Within r2SCAN+U, NaFeO2 in P63/mmc is found to have a density of 4.32 g/cm³ and a decomposition energy ΔE_d (compound minus competing phases) of 8 meV/atom. In the lab, NaFeO2 (phase not stated) shows a density of 4.05 g/cm³.